## YTiNi (P4/nmm), interstitial Sb (Sbᵢ)
r²SCAN results
remark: with one Ni atom pushed out of its site
volume that one added Sb atom takes up: 30.9 Å³